Relaxed structures from a DFT study of these cases:
- the reaction Ga(Me2amd)* + F* + H(Me2amd)(g) → Ga(Me2amd)2* + HF(g) (Me2amd = N,N'-dimethylacetamidinate) at a top Ga atom (originally bonded to 6 F) on GaF3(01-12) at its sixfold site
- the reaction Ga(Me2amd)2* + F* → Ga vacancy + GaF(Me2amd)2(g) (Me2amd = N,N'-dimethylacetamidinate) at a top Ga atom (originally bonded to 6 F) on GaF3(01-12) at its sixfold site
- the reaction Ga* + 3 F* → Ga vacancy + GaF3(g) at a top Ga atom (originally bonded to 6 F) on GaF3(01-12) at its sixfold site
- the reaction Ga* + 3 F* + 2 H(Me2amd)(g) → Ga vacancy + GaF(Me2amd)2(g) + 2 HF(g) (Me2amd = N,N'-dimethylacetamidinate) at a top Ga atom (originally bonded to 6 F) on GaF3(01-12) at its sixfold site
- the vacancy left by removing a top Ga atom (originally bonded to 6 F) and 3 F on GaF3(01-12) at its sixfold site
- the etch reaction GaF3(s) + 2 H(Me2amd)(g) → GaF(Me2amd)2(g) + 2 HF(g) (Me2amd = N,N'-dimethylacetamidinate) of bulk GaF3 (R-3c)
- a top Ga atom (originally bonded to 6 F) carrying 1 Me2amd (the surface has 1 F fewer; Me2amd = N,N'-dimethylacetamidinate) on GaF3(01-12) at its sixfold site
- a top Ga atom (originally bonded to 6 F) carrying 2 Me2amd (the surface has 2 F fewer; Me2amd = N,N'-dimethylacetamidinate) on GaF3(01-12) at its sixfold site

They can include metastable forms and reference structures, such as a clean host or a free molecule. Learned potentials proposed many of the starting structures, and made any amorphous part.

A slab (C8F142Ga48H18N4), relaxed in r2SCAN+rVV10 with the first 56 atoms held:
220
Lattice="14.2072 0 0 0.9766 14.1736 0 0 0 30" pbc="T T F"
F 6.819 0.623 6
F 13.922 0.623 6
F 3.511 4.167 6.001
F 10.614 4.166 6
F 7.306 7.71 6
F 14.411 7.71 6
F 3.999 11.253 6
F 11.103 11.253 6
F 2.131 0.551 7.268
F 9.235 0.551 7.268
F 4.355 1.89 7.332
F 11.459 1.89 7.331
F 5.927 4.095 7.269
F 13.031 4.095 7.268
F 1.047 5.433 7.332
F 8.151 5.433 7.331
F 2.62 7.638 7.269
F 9.723 7.638 7.268
F 4.843 8.977 7.332
F 11.947 8.977 7.331
F 6.415 11.182 7.269
F 13.519 11.181 7.269
F 1.536 12.52 7.332
F 8.639 12.52 7.331
Ga 0.254 0.226 7.605
Ga 7.357 0.226 7.605
Ga 4.05 3.77 7.606
Ga 11.153 3.77 7.605
Ga 0.742 7.313 7.606
Ga 7.846 7.313 7.605
Ga 4.538 10.857 7.606
Ga 11.642 10.857 7.605
Ga 3.792 0.278 8.02
Ga 10.896 0.278 8.02
Ga 0.484 3.821 8.02
Ga 7.588 3.821 8.02
Ga 4.28 7.365 8.02
Ga 11.384 7.365 8.02
Ga 0.973 10.908 8.02
Ga 8.076 10.908 8.02
F 7.137 2.047 8.249
F 14.241 2.047 8.249
F 2.252 3.317 8.225
F 9.355 3.317 8.225
F 3.829 5.591 8.25
F 10.933 5.591 8.249
F 6.048 6.86 8.226
F 13.151 6.86 8.225
F 7.626 9.134 8.249
F 14.729 9.134 8.25
F 2.74 10.403 8.226
F 9.844 10.403 8.225
F 4.318 12.678 8.249
F 11.421 12.678 8.249
F 6.536 13.947 8.225
F 13.639 13.947 8.225
F 11.672 3.436 9.455
F 4.562 3.451 9.476
F 1.225 7.015 9.495
F 8.341 7.021 9.505
F 5.07 10.539 9.457
F 12.168 10.531 9.467
F 1.753 14.055 9.456
F 8.855 14.079 9.461
F 3.41 0.882 9.709
F 10.512 0.874 9.71
F 7.207 4.42 9.71
F 14.311 4.435 9.696
F 3.956 7.986 9.707
F 11.075 7.968 9.72
F 7.695 11.516 9.704
F 14.797 11.491 9.715
F 12.862 0.863 10.847
F 1.002 2.217 10.825
F 9.561 4.409 10.85
F 2.938 11.513 10.837
F 10.061 11.525 10.835
F 5.758 0.901 10.858
F 8.111 2.243 10.874
F 2.466 4.419 10.872
F 4.838 5.771 10.869
F 11.962 5.768 10.881
F 1.499 9.311 10.923
F 8.612 9.335 10.897
F 5.291 12.888 10.87
F 12.393 12.864 10.883
F 6.295 7.988 10.997
F 13.397 7.99 11.001
Ga 0.461 0.449 11.199
Ga 7.563 0.473 11.206
Ga 4.27 4.022 11.243
Ga 11.366 4.005 11.202
Ga 4.746 11.102 11.2
Ga 11.85 11.082 11.219
Ga 0.984 7.525 11.307
Ga 8.107 7.55 11.312
Ga 0.71 3.99 11.435
Ga 4.017 0.486 11.479
Ga 11.119 0.464 11.475
Ga 7.813 4.018 11.475
Ga 11.643 7.543 11.502
Ga 4.525 7.559 11.473
Ga 1.204 11.085 11.48
Ga 8.31 11.111 11.459
F 2.732 7.054 11.744
F 2.208 0.063 11.834
F 9.308 0.055 11.832
F 3.724 2.312 11.847
F 10.834 2.291 11.84
F 13.11 3.542 11.778
F 6.009 3.592 11.849
F 0.409 5.797 11.849
F 9.872 7.05 11.778
F 4.21 9.402 11.824
F 6.495 10.707 11.828
F 13.599 10.685 11.847
F 0.916 12.917 11.836
F 8.002 12.949 11.817
F 7.538 5.824 11.873
F 11.318 9.378 11.854
F 4.34 11.789 12.947
F 0.072 1.065 12.971
F 7.182 1.103 12.985
F 10.971 4.629 12.969
F 11.5 11.724 12.998
F 3.902 4.645 13.054
F 0.861 8.081 13.136
F 8.019 8.119 13.097
F 11.657 0.119 13.236
F 1.265 3.528 13.156
F 8.314 3.638 13.243
F 4.831 7.156 13.224
F 1.741 10.769 13.243
F 8.921 10.893 13.188
F 4.535 0.185 13.254
F 12.105 7.205 13.286
F 13.359 4.556 14.22
F 1.648 5.82 14.292
F 6.757 11.816 14.34
F 9.572 1.042 14.425
F 5.354 9.595 14.413
F 2.431 0.994 14.516
F 12.001 2.41 14.488
F 8.77 5.893 14.538
F 12.423 9.507 14.549
F 13.847 11.622 14.54
F 1.999 13.031 14.509
F 4.736 2.511 14.571
Ga 11.585 4.209 14.635
F 6.216 4.503 14.628
F 3.198 8.266 14.649
Ga 4.983 11.389 14.598
F 9.146 13.11 14.576
Ga 0.623 0.646 14.658
Ga 7.762 0.727 14.668
F 6.552 6.995 14.744
Ga 12.029 11.302 14.691
Ga 4.349 4.345 14.799
F 10.135 8.064 14.831
Ga 0.883 4.159 14.925
Ga 1.421 7.628 14.893
Ga 8.287 7.708 14.971
Ga 8.517 11.341 15.038
Ga 4.249 0.725 15.118
Ga 11.356 0.664 15.083
Ga 8.113 4.201 15.082
F 7.944 9.583 15.123
Ga 1.456 11.243 15.097
Ga 11.985 7.704 15.16
Ga 4.94 7.766 15.166
F 9.971 3.702 15.339
F 13.826 7.211 15.26
F 13.201 0.191 15.392
F 6.11 0.3 15.38
F 0.427 2.328 15.377
F 2.682 3.722 15.411
F 1.05 9.414 15.433
F 3.358 10.92 15.361
F 10.376 10.888 15.405
F 4.81 13.028 15.449
F 11.874 12.989 15.437
F 7.628 2.366 15.473
F 11.527 5.822 15.519
N 4.194 5.928 16.087
F 0.354 4.653 16.536
H 6.261 5.817 16.594
F 10.989 1.215 16.698
N 2.089 6.949 16.673
F 8.077 11.748 16.692
F 3.921 1.237 16.764
F 7.949 4.633 16.782
F 1.197 11.739 16.758
C 3.005 6.064 16.901
N 7.901 7.678 16.884
F 11.94 8.193 16.85
N 5.659 8.461 16.856
C 5.318 5.553 17.041
H 3.721 9.248 17.012
H 9.654 6.584 17.13
H 5.346 4.484 17.26
H 0.639 8.191 17.511
C 6.858 8.276 17.451
C 4.636 9.205 17.601
H 14.518 6.467 17.72
C 1.093 7.226 17.725
C 9.061 7.297 17.7
H 4.935 10.238 17.804
H 9.702 8.149 17.935
H 3.431 4.249 17.976
H 5.217 6.097 17.976
C 2.877 5.175 18.102
H 1.826 4.932 18.236
H 8.754 6.786 18.612
H 4.391 8.735 18.559
H 1.571 7.266 18.702
C 6.993 8.79 18.857
H 6.726 9.847 18.875
H 3.238 5.664 19.01
H 8.006 8.698 19.227
H 6.319 8.271 19.542

A slab (C8F142Ga48H18N4), relaxed in r2SCAN+rVV10 with the first 56 atoms held:
220
Lattice="14.2072 0 0 0.9766 14.1736 0 0 0 30" pbc="T T F"
F 6.819 0.623 6
F 13.922 0.623 6
F 3.511 4.167 6.001
F 10.614 4.166 6
F 7.306 7.71 6
F 14.411 7.71 6
F 3.999 11.253 6
F 11.103 11.253 6
F 2.131 0.551 7.268
F 9.235 0.551 7.268
F 4.355 1.89 7.332
F 11.459 1.89 7.331
F 5.927 4.095 7.269
F 13.031 4.095 7.268
F 1.047 5.433 7.332
F 8.151 5.433 7.331
F 2.62 7.638 7.269
F 9.723 7.638 7.268
F 4.843 8.977 7.332
F 11.947 8.977 7.331
F 6.415 11.182 7.269
F 13.519 11.181 7.269
F 1.536 12.52 7.332
F 8.639 12.52 7.331
Ga 0.254 0.226 7.605
Ga 7.357 0.226 7.605
Ga 4.05 3.77 7.606
Ga 11.153 3.77 7.605
Ga 0.742 7.313 7.606
Ga 7.846 7.313 7.605
Ga 4.538 10.857 7.606
Ga 11.642 10.857 7.605
Ga 3.792 0.278 8.02
Ga 10.896 0.278 8.02
Ga 0.484 3.821 8.02
Ga 7.588 3.821 8.02
Ga 4.28 7.365 8.02
Ga 11.384 7.365 8.02
Ga 0.973 10.908 8.02
Ga 8.076 10.908 8.02
F 7.137 2.047 8.249
F 14.241 2.047 8.249
F 2.252 3.317 8.225
F 9.355 3.317 8.225
F 3.829 5.591 8.25
F 10.933 5.591 8.249
F 6.048 6.86 8.226
F 13.151 6.86 8.225
F 7.626 9.134 8.249
F 14.729 9.134 8.25
F 2.74 10.403 8.226
F 9.844 10.403 8.225
F 4.318 12.678 8.249
F 11.421 12.678 8.249
F 6.536 13.947 8.225
F 13.639 13.947 8.225
F 4.591 3.431 9.449
F 11.667 3.447 9.465
F 1.236 7.028 9.517
F 8.352 7.015 9.497
F 5.065 10.525 9.457
F 12.169 10.535 9.458
F 1.75 14.07 9.457
F 8.858 14.076 9.456
F 3.399 0.872 9.705
F 10.506 0.891 9.703
F 7.206 4.42 9.709
F 14.301 4.415 9.705
F 3.986 7.926 9.746
F 11.026 7.98 9.707
F 7.679 11.518 9.697
F 14.79 11.509 9.703
F 5.751 0.887 10.84
F 12.857 0.899 10.846
F 2.459 4.404 10.815
F 2.946 11.515 10.835
F 10.047 11.537 10.797
F 1.003 2.234 10.855
F 8.113 2.248 10.861
F 9.555 4.425 10.873
F 4.861 5.77 10.922
F 11.91 5.793 10.864
F 6.288 7.987 10.946
F 13.388 7.987 10.949
F 1.503 9.324 10.923
F 8.6 9.327 10.935
F 5.282 12.863 10.871
F 12.388 12.893 10.858
Ga 0.454 0.466 11.2
Ga 7.558 0.479 11.196
Ga 4.264 4.001 11.181
Ga 11.369 4.023 11.213
Ga 4.742 11.076 11.202
Ga 11.842 11.113 11.199
Ga 0.994 7.546 11.339
Ga 8.073 7.546 11.288
Ga 8.304 11.126 11.441
Ga 4.01 0.459 11.467
Ga 11.115 0.488 11.469
Ga 0.718 4.007 11.464
Ga 7.808 4.014 11.477
Ga 11.63 7.578 11.466
Ga 1.193 11.104 11.456
Ga 4.562 7.539 11.588
F 2.2 0.054 11.831
F 9.303 0.074 11.828
F 3.729 2.285 11.815
F 10.826 2.314 11.838
F 6.004 3.581 11.839
F 13.107 3.595 11.828
F 0.427 5.808 11.848
F 2.767 7.075 11.833
F 9.826 7.137 11.836
F 11.305 9.411 11.824
F 6.5 10.689 11.816
F 13.584 10.71 11.827
F 0.892 12.941 11.811
F 7.994 12.956 11.81
F 7.527 5.825 11.852
F 4.229 9.384 11.863
F 3.846 4.588 12.933
F 7.168 1.132 12.962
F 14.28 1.104 12.969
F 10.977 4.66 12.985
F 4.375 11.704 12.977
F 11.462 11.789 12.955
F 0.745 8.07 13.127
F 7.743 8.086 13.13
F 4.536 0.099 13.229
F 11.642 0.158 13.233
F 1.244 3.609 13.217
F 12.108 7.214 13.221
F 1.745 10.837 13.195
F 8.927 10.888 13.159
F 8.278 3.654 13.261
F 5.158 7.303 13.348
F 6.73 11.754 14.314
F 9.561 1.105 14.445
F 4.838 2.403 14.423
F 3.026 8.191 14.374
F 12.392 9.585 14.415
F 9.175 13.142 14.432
F 2.463 1.001 14.486
F 11.934 2.466 14.488
F 13.355 4.567 14.47
F 1.504 5.893 14.457
F 8.462 5.953 14.472
F 13.815 11.776 14.454
F 2.01 13.086 14.466
Ga 7.762 0.749 14.639
Ga 4.383 4.188 14.618
F 10.102 8.12 14.565
Ga 4.971 11.308 14.649
Ga 12.025 11.376 14.64
Ga 0.642 0.697 14.652
Ga 11.554 4.273 14.671
F 6.175 4.583 14.664
F 5.398 9.493 14.793
Ga 8.311 7.808 14.865
Ga 1.301 7.73 14.987
Ga 1.408 11.332 15.035
Ga 8.536 11.428 14.99
Ga 4.271 0.647 15.077
Ga 11.358 0.708 15.086
Ga 0.958 4.198 15.058
Ga 8.045 4.211 15.109
F 3.975 5.925 15.11
Ga 11.93 7.795 15.054
F 8.007 9.666 15.13
F 13.694 7.256 15.226
F 0.825 9.581 15.24
F 6.138 0.231 15.339
F 3.29 10.911 15.296
F 13.205 0.249 15.371
F 0.477 2.349 15.412
F 2.806 3.684 15.399
F 9.909 3.812 15.365
Ga 4.592 7.752 15.387
F 10.386 10.938 15.374
F 11.841 13.046 15.426
F 7.57 2.375 15.462
F 11.385 5.937 15.457
F 4.815 12.969 15.468
F 8.134 11.91 16.629
F 3.985 1.223 16.701
F 11.004 1.252 16.707
F 0.621 4.58 16.736
N 7.937 7.658 16.7
F 11.777 8.384 16.706
F 1.187 11.832 16.707
F 7.798 4.61 16.804
N 5.771 6.814 16.759
N 1.715 7.692 16.902
N 3.811 8.701 16.921
H 9.51 9.034 16.918
H 5.738 9.5 17.148
H 3.829 6.056 17.207
C 6.95 7.025 17.323
H 14.311 6.448 17.365
C 2.605 8.531 17.445
C 8.998 8.284 17.511
H 4.441 10.645 17.521
H 5.16 4.952 17.585
C 4.844 6.001 17.579
C 4.75 9.597 17.596
C 0.554 7.354 17.748
H 9.75 7.561 17.829
H 14.006 8.145 17.755
H 8.571 8.79 18.376
H 4.817 6.356 18.609
H 2.657 10.303 18.633
C 7.203 6.576 18.737
C 2.261 9.292 18.695
H 4.852 9.359 18.657
H 0.88 7.149 18.767
H 1.188 9.362 18.829
H 6.836 5.564 18.877
H 8.264 6.574 18.957
H 6.694 7.231 19.45
H 2.691 8.813 19.579

A slab (C8F142Ga48H18N4), relaxed in r2SCAN+rVV10 with the first 56 atoms held:
220
Lattice="14.2072 0 0 0.9766 14.1736 0 0 0 30" pbc="T T F"
F 6.819 0.623 6
F 13.922 0.623 6
F 3.511 4.167 6.001
F 10.614 4.166 6
F 7.306 7.71 6
F 14.411 7.71 6
F 3.999 11.253 6
F 11.103 11.253 6
F 2.131 0.551 7.268
F 9.235 0.551 7.268
F 4.355 1.89 7.332
F 11.459 1.89 7.331
F 5.927 4.095 7.269
F 13.031 4.095 7.268
F 1.047 5.433 7.332
F 8.151 5.433 7.331
F 2.62 7.638 7.269
F 9.723 7.638 7.268
F 4.843 8.977 7.332
F 11.947 8.977 7.331
F 6.415 11.182 7.269
F 13.519 11.181 7.269
F 1.536 12.52 7.332
F 8.639 12.52 7.331
Ga 0.254 0.226 7.605
Ga 7.357 0.226 7.605
Ga 4.05 3.77 7.606
Ga 11.153 3.77 7.605
Ga 0.742 7.313 7.606
Ga 7.846 7.313 7.605
Ga 4.538 10.857 7.606
Ga 11.642 10.857 7.605
Ga 3.792 0.278 8.02
Ga 10.896 0.278 8.02
Ga 0.484 3.821 8.02
Ga 7.588 3.821 8.02
Ga 4.28 7.365 8.02
Ga 11.384 7.365 8.02
Ga 0.973 10.908 8.02
Ga 8.076 10.908 8.02
F 7.137 2.047 8.249
F 14.241 2.047 8.249
F 2.252 3.317 8.225
F 9.355 3.317 8.225
F 3.829 5.591 8.25
F 10.933 5.591 8.249
F 6.048 6.86 8.226
F 13.151 6.86 8.225
F 7.626 9.134 8.249
F 14.729 9.134 8.25
F 2.74 10.403 8.226
F 9.844 10.403 8.225
F 4.318 12.678 8.249
F 11.421 12.678 8.249
F 6.536 13.947 8.225
F 13.639 13.947 8.225
F 11.665 3.436 9.451
F 4.558 3.46 9.482
F 1.247 7.007 9.491
F 8.383 6.982 9.455
F 12.174 10.527 9.455
F 5.031 10.58 9.519
F 1.756 14.057 9.454
F 8.858 14.081 9.463
F 3.415 0.87 9.715
F 10.505 0.883 9.705
F 7.186 4.432 9.702
F 14.296 4.44 9.687
F 3.954 7.926 9.735
F 11.028 7.975 9.71
F 7.708 11.53 9.701
F 14.824 11.506 9.712
F 12.857 0.875 10.837
F 0.993 2.223 10.81
F 9.541 4.425 10.834
F 8.638 9.334 10.838
F 10.065 11.527 10.832
F 5.763 0.898 10.853
F 8.102 2.254 10.87
F 2.457 4.433 10.868
F 4.844 5.769 10.919
F 11.9 5.783 10.857
F 6.275 7.966 10.883
F 13.387 7.976 10.93
F 1.508 9.309 10.899
F 2.975 11.527 10.947
F 12.396 12.879 10.859
F 5.3 12.881 10.957
Ga 0.459 0.451 11.195
Ga 7.562 0.474 11.209
Ga 11.347 4.009 11.192
Ga 8.079 7.567 11.194
Ga 11.864 11.095 11.197
Ga 4.254 4.023 11.251
Ga 0.99 7.53 11.287
Ga 4.773 11.091 11.339
Ga 0.698 3.992 11.423
Ga 4.017 0.488 11.487
Ga 11.12 0.474 11.468
Ga 7.794 4.03 11.458
Ga 11.633 7.561 11.47
Ga 1.216 11.087 11.47
Ga 8.326 11.109 11.454
Ga 4.549 7.54 11.553
F 2.205 0.077 11.846
F 9.31 0.067 11.83
F 3.71 2.323 11.84
F 10.819 2.301 11.835
F 13.09 3.561 11.764
F 0.402 5.802 11.816
F 7.546 5.859 11.835
F 2.746 7.076 11.826
F 9.819 7.15 11.827
F 11.325 9.39 11.838
F 6.553 10.647 11.819
F 13.602 10.682 11.813
F 0.903 12.923 11.825
F 8.029 12.938 11.84
F 6.002 3.602 11.857
F 4.225 9.357 11.868
F 7.202 1.129 12.98
F 14.26 1.077 12.955
F 10.937 4.639 12.952
F 7.734 8.231 12.963
F 11.499 11.743 12.959
F 1.236 3.513 13.139
F 3.884 4.668 13.061
F 0.739 8.074 13.088
F 4.552 11.67 13.134
F 11.637 0.14 13.235
F 4.59 0.288 13.247
F 8.288 3.695 13.233
F 12.141 7.178 13.221
F 1.722 10.739 13.21
F 8.905 10.772 13.2
F 5.078 7.146 13.315
F 13.322 4.555 14.198
F 1.559 5.805 14.244
F 8.631 6.003 14.445
F 3.094 8.166 14.411
F 5.431 9.515 14.355
F 12.507 9.493 14.447
F 13.877 11.674 14.421
F 2.428 1.084 14.472
F 9.569 1.069 14.487
F 11.952 2.424 14.53
F 10.127 8.084 14.523
F 6.877 11.743 14.504
F 2.018 13.049 14.481
F 9.166 13.118 14.486
Ga 0.637 0.649 14.63
F 4.782 2.594 14.626
Ga 11.553 4.225 14.621
F 6.206 4.689 14.608
Ga 8.315 7.818 14.625
Ga 12.099 11.293 14.623
Ga 7.765 0.737 14.666
Ga 4.336 4.413 14.813
Ga 1.347 7.619 14.829
Ga 0.848 4.145 14.907
Ga 5.062 11.291 14.964
Ga 8.636 11.33 15.041
Ga 11.364 0.643 15.102
Ga 4.236 0.774 15.09
Ga 8.057 4.246 15.062
Ga 11.965 7.724 15.067
Ga 1.446 11.247 15.051
Ga 4.784 7.901 15.23
F 9.91 3.773 15.307
F 13.765 7.195 15.261
F 3.256 10.846 15.265
F 10.475 10.794 15.287
F 4.737 13.134 15.325
F 13.209 0.185 15.361
F 6.126 0.319 15.393
F 0.403 2.319 15.365
F 7.587 2.418 15.434
F 2.656 3.755 15.384
F 11.455 5.865 15.445
F 6.685 7.418 15.396
F 0.977 9.402 15.374
F 8.164 9.479 15.418
F 11.884 12.961 15.406
N 4.157 5.974 16.082
F 14.492 4.609 16.515
H 6.214 5.833 16.626
N 1.994 6.902 16.611
F 11.025 1.147 16.737
F 7.939 4.796 16.727
F 11.708 8.259 16.714
F 1.099 11.75 16.697
F 8.582 11.789 16.736
F 3.937 1.258 16.755
N 5.613 10.995 16.847
C 2.934 6.054 16.864
N 4.749 8.848 16.89
H 2.627 9.165 16.88
H 6.617 12.848 17.032
C 5.258 5.71 17.1
C 5.729 9.766 17.259
H 5.218 4.698 17.5
H 14.751 8.137 17.461
C 3.477 9.235 17.545
H 14.392 6.41 17.599
C 6.079 12.132 17.64
C 0.975 7.156 17.65
H 3.32 4.206 17.881
H 5.175 6.434 17.907
H 7.066 8.296 17.916
H 3.508 10.269 17.887
H 5.183 12.623 18.032
C 2.812 5.151 18.056
H 1.762 4.941 18.231
C 6.784 9.31 18.206
H 7.659 9.957 18.217
H 3.299 8.594 18.417
H 6.718 11.82 18.461
H 1.429 7.157 18.638
H 3.242 5.602 18.953
H 6.366 9.232 19.216

A slab (C8F142Ga48H18N4), relaxed in r2SCAN+rVV10 with the first 56 atoms held:
220
Lattice="14.2072 0 0 0.9766 14.1736 0 0 0 30" pbc="T T F"
F 6.819 0.623 6
F 13.922 0.623 6
F 3.511 4.167 6.001
F 10.614 4.166 6
F 7.306 7.71 6
F 14.411 7.71 6
F 3.999 11.253 6
F 11.103 11.253 6
F 2.131 0.551 7.268
F 9.235 0.551 7.268
F 4.355 1.89 7.332
F 11.459 1.89 7.331
F 5.927 4.095 7.269
F 13.031 4.095 7.268
F 1.047 5.433 7.332
F 8.151 5.433 7.331
F 2.62 7.638 7.269
F 9.723 7.638 7.268
F 4.843 8.977 7.332
F 11.947 8.977 7.331
F 6.415 11.182 7.269
F 13.519 11.181 7.269
F 1.536 12.52 7.332
F 8.639 12.52 7.331
Ga 0.254 0.226 7.605
Ga 7.357 0.226 7.605
Ga 4.05 3.77 7.606
Ga 11.153 3.77 7.605
Ga 0.742 7.313 7.606
Ga 7.846 7.313 7.605
Ga 4.538 10.857 7.606
Ga 11.642 10.857 7.605
Ga 3.792 0.278 8.02
Ga 10.896 0.278 8.02
Ga 0.484 3.821 8.02
Ga 7.588 3.821 8.02
Ga 4.28 7.365 8.02
Ga 11.384 7.365 8.02
Ga 0.973 10.908 8.02
Ga 8.076 10.908 8.02
F 7.137 2.047 8.249
F 14.241 2.047 8.249
F 2.252 3.317 8.225
F 9.355 3.317 8.225
F 3.829 5.591 8.25
F 10.933 5.591 8.249
F 6.048 6.86 8.226
F 13.151 6.86 8.225
F 7.626 9.134 8.249
F 14.729 9.134 8.25
F 2.74 10.403 8.226
F 9.844 10.403 8.225
F 4.318 12.678 8.249
F 11.421 12.678 8.249
F 6.536 13.947 8.225
F 13.639 13.947 8.225
F 11.662 3.436 9.451
F 4.56 3.455 9.477
F 1.243 7.011 9.494
F 8.382 6.986 9.458
F 12.177 10.528 9.457
F 5.034 10.579 9.516
F 1.755 14.054 9.454
F 8.86 14.079 9.46
F 3.408 0.872 9.711
F 10.506 0.884 9.704
F 7.184 4.433 9.701
F 14.291 4.445 9.683
F 3.959 7.922 9.739
F 11.031 7.976 9.71
F 7.711 11.529 9.702
F 14.833 11.496 9.72
F 5.762 0.897 10.84
F 12.857 0.873 10.835
F 0.988 2.221 10.806
F 9.538 4.425 10.833
F 8.639 9.335 10.843
F 10.07 11.53 10.836
F 8.101 2.257 10.866
F 2.453 4.433 10.856
F 4.845 5.767 10.907
F 11.898 5.785 10.86
F 6.277 7.97 10.883
F 13.387 7.977 10.944
F 1.512 9.309 10.912
F 12.399 12.878 10.859
F 2.977 11.525 10.956
F 5.297 12.878 10.962
Ga 0.458 0.449 11.193
Ga 7.561 0.476 11.204
Ga 4.251 4.026 11.24
Ga 11.343 4.011 11.191
Ga 8.076 7.569 11.201
Ga 11.869 11.096 11.201
Ga 0.992 7.53 11.294
Ga 4.776 11.084 11.332
Ga 0.694 3.994 11.415
Ga 4.015 0.492 11.476
Ga 11.119 0.475 11.467
Ga 7.789 4.033 11.458
Ga 11.629 7.563 11.472
Ga 1.222 11.084 11.489
Ga 8.33 11.111 11.455
Ga 4.554 7.534 11.564
F 2.205 0.077 11.841
F 9.31 0.067 11.827
F 3.707 2.327 11.832
F 10.818 2.301 11.834
F 13.088 3.559 11.757
F 0.399 5.802 11.815
F 7.543 5.86 11.837
F 2.744 7.074 11.828
F 9.815 7.153 11.829
F 11.327 9.393 11.84
F 6.555 10.649 11.821
F 13.607 10.684 11.826
F 0.908 12.92 11.832
F 8.03 12.94 11.837
F 5.997 3.604 11.857
F 4.23 9.357 11.87
F 7.2 1.138 12.97
F 14.256 1.068 12.953
F 10.929 4.638 12.951
F 3.871 4.683 13.044
F 7.729 8.231 12.974
F 11.515 11.746 12.965
F 1.236 3.508 13.127
F 0.748 8.084 13.1
F 4.542 11.645 13.136
F 11.641 0.142 13.233
F 4.597 0.302 13.23
F 8.28 3.702 13.236
F 12.118 7.181 13.228
F 1.731 10.74 13.238
F 8.918 10.768 13.198
F 5.071 7.151 13.313
F 13.314 4.56 14.173
F 1.542 5.805 14.231
F 2.424 1.093 14.442
F 5.426 9.498 14.421
F 9.571 1.081 14.466
F 11.954 2.43 14.529
F 8.603 6.014 14.464
F 3.099 8.155 14.452
F 12.502 9.49 14.453
F 13.891 11.653 14.471
F 6.891 11.758 14.453
F 2.024 13.038 14.508
F 9.172 13.127 14.475
Ga 0.637 0.638 14.626
F 4.772 2.617 14.613
Ga 11.55 4.229 14.619
F 6.197 4.703 14.61
F 10.101 8.081 14.559
Ga 12.106 11.294 14.632
Ga 7.769 0.743 14.653
Ga 8.28 7.827 14.651
Ga 4.333 4.444 14.791
Ga 1.338 7.616 14.841
Ga 0.836 4.14 14.885
Ga 5.084 11.309 14.946
Ga 8.637 11.335 15.033
Ga 11.361 0.649 15.097
Ga 4.228 0.795 15.064
Ga 8.051 4.248 15.066
Ga 11.947 7.727 15.074
Ga 1.475 11.227 15.092
F 9.904 3.782 15.306
F 13.751 7.197 15.252
Ga 4.762 7.959 15.329
F 3.284 10.826 15.33
F 10.476 10.798 15.289
F 4.718 13.15 15.273
F 13.204 0.188 15.362
F 6.118 0.338 15.366
F 0.411 2.311 15.353
F 7.585 2.419 15.43
F 2.655 3.779 15.366
F 6.649 7.423 15.427
F 1.008 9.387 15.433
F 8.139 9.494 15.429
F 11.885 12.967 15.404
F 11.454 5.863 15.452
N 4.143 5.994 16.107
F 14.448 4.569 16.493
H 6.196 5.821 16.647
N 1.944 6.847 16.608
F 10.999 1.168 16.723
F 3.926 1.264 16.733
F 7.92 4.78 16.736
F 11.718 8.257 16.727
F 1.127 11.746 16.732
F 8.581 11.815 16.72
N 5.626 11.05 16.81
H 6.524 12.951 16.838
C 2.899 6.015 16.859
N 4.732 8.871 17.036
C 5.24 5.664 17.108
H 5.201 4.627 17.441
H 14.669 8.04 17.463
C 5.463 9.949 17.48
C 6.087 12.248 17.53
H 14.347 6.307 17.59
C 0.915 7.067 17.645
H 2.702 8.864 17.585
H 3.28 4.124 17.798
C 2.772 5.062 18.012
H 5.161 6.319 17.973
C 3.671 8.64 18.029
H 5.215 12.715 17.996
H 1.722 4.844 18.174
H 6.84 12.021 18.275
H 3.659 7.627 18.437
H 1.369 7.068 18.634
H 7.127 10.031 18.779
H 3.2 5.467 18.932
H 3.773 9.321 18.871
C 6.055 9.837 18.865
H 5.914 8.835 19.26
H 5.651 10.566 19.568
